* InGaZnO4 in the amorphous phase, O atom (of a hydroxyl; neighbours Ga at 1.84 Å (which has 4 O), In at 2.13 Å (5 O); H at 1.055 Å; 1.05 Å from the defect) at an O vacancy holding two H (charge +2; as one H on metal and a hydroxyl; the missing O was bonded to 3 In; nearest metals In at 2.0 Å, In at 2.1 Å, In at 2.3 Å, Zn at 3.1 Å and In at 3.2 Å): r²SCAN (remark: such values missed their lab check; a learned potential made the glass) ¹⁷O quadrupole coupling constant (C_Q) 5.66 MHz, η (EFG) 0.09